HISS predicts that Al6CuNi3 (Amm2, no. 38) has a DOS within ~0.4 eV of EF of 0.145 states/eV per atom.
PBEsol+DMFT gives Ta replacing Nb (TaNb) in AlCoNb (I4mm, no. 107) (1 out of 9) a largest persistent d-electron local moment in the paramagnet of 0.363 Bohr magnetons and a largest instantaneous d-shell magnetic moment of 1.744 Bohr magnetons.